rhombohedral BiAlO$_3$ (R3c) (-0.75% (0001) biaxial strain) was studied in LDA (remark: doubtful), where its harmonic mean of the directional hole effective masses equals 2.044 m0.

Within GGA-PBEsol, calcite CaCO3 (R-3c) (+2.25% shear strain between [1-100] and [0001]) (remark: doubtful) is found to have a harmonic mean of the directional hole effective masses of 2.479 m0.

Ge$_3$Si$_3$N$_8$ (P-6) (+0.5% (0001) biaxial strain) was studied in GGA-PBE (remark: doubtful), where its harmonic mean of the directional hole effective masses equals 3.545 m0.

GeSi2O6 (C2) (-2.4% uniaxial strain along [001]) was studied in PW91, where its harmonic mean of the directional hole effective masses equals 2.961 m0, its E$_{strained}$ − E$_{unstrained}$ equals 2.336 meV atom⁻¹ and its uniaxial tensile stress (negative in compression) equals -2.363 GPa.

YInSi$_2$O$_7$ (C2) was studied in r²SCAN, where its harmonic mean of the directional hole effective masses equals 2.598 m0.

Within rev-vdW-DF2, Sn$_5$Ge$_3$O$_8$ (Cm) is found to have a harmonic mean of the directional hole effective masses of 1.681 m0.

HfZrCl$_8$ (P2) ((100) biaxial strain, ε$_∥$ = +2%, ε$_⊥$ = 0) was studied in PBE+D3(BJ) (remark: doubtful), where its harmonic mean of the directional hole effective masses equals 2.279 m0.

Si3GeO8 (P2) was studied in revPBE, where its harmonic mean of the directional hole effective masses equals 1.055 m0.

WMo3S6Se2 (Pm) (-0.5% uniaxial strain along [010]) was studied in GFN1-xTB (tight binding) (remark: doubtful: it relaxed to a cell whose proportions differ from the given one's by over 8%), where its harmonic mean of the directional hole effective masses equals 0.983 m0, its E$_{strained}$ − E$_{unstrained}$ equals 0.208 meV atom⁻¹ and its uniaxial tensile stress (negative in compression) equals -0.753 GPa.

SnTeO$_4$ (Cmmm) was studied in GGA-PBEsol, where its harmonic mean of the directional hole effective masses equals 0.605 m0, its VRH shear modulus G equals 65.94 GPa and its isotropic Young's modulus in the Voigt–Reuss–Hill (VRH) scheme equals 175.4 GPa.

Within SCAN, InGa2Al2Sb5 (Imm2) is found to have a harmonic mean of the directional hole effective masses of 0.078 m0.

Within AM05, HfWO5 (Pm) is found to have a harmonic mean of the directional hole effective masses of 2.010 m0.